| compound | case | theory | result |
|---|---|---|---|
| isolated neutral Al–Pt atom pair | spin treatment: unrestricted, state: lowest found | scalar-relativistic r2SCAN | expectation value of the S² operator with the atoms 1.2 Å apart 0.76; expectation value of the S² operator with the atoms 1.3 Å apart 0.77; expectation value of the S² operator with the atoms 1.4 Å apart 0.77; expectation value of the S² operator with the atoms 1.5 Å apart 0.77; expectation value of the S² operator with the atoms 1.6 Å apart 0.76; expectation value of the S² operator with the atoms 1.8 Å apart 0.76 |
| isolated neutral Sc–Ba atom pair | spin treatment: unrestricted, state: lowest found | scalar-relativistic r2SCAN | expectation value of the S² operator with the atoms 1.2 Å apart 8.76; expectation value of the S² operator with the atoms 1.3 Å apart 8.76; expectation value of the S² operator with the atoms 1.4 Å apart 8.76; expectation value of the S² operator with the atoms 1.5 Å apart 3.76; expectation value of the S² operator with the atoms 1.6 Å apart 3.76; expectation value of the S² operator with the atoms 1.8 Å apart 3.76 |
| an isolated pair of neutral Zr and Xe atoms | lowest electronic state found, spin-unrestricted | scalar-relativistic r2SCAN | expectation value of the S² operator with the atoms 0.8 Å apart 0.00; expectation value of the S² operator with the atoms 0.9 Å apart 0.00; expectation value of the S² operator with the atoms 1 Å apart 2.01; expectation value of the S² operator with the atoms 1.1 Å apart 2.01; expectation value of the S² operator with the atoms 1.2 Å apart 0.00; expectation value of the S² operator with the atoms 1.3 Å apart 2.01 |
| isolated neutral B–Lu atom pair | spin treatment: unrestricted, state: lowest found | scalar-relativistic r2SCAN | expectation value of the S² operator with the atoms 1.6 Å apart 0.00; expectation value of the S² operator with the atoms 1.8 Å apart 6.01; expectation value of the S² operator with the atoms 2 Å apart 2.77 |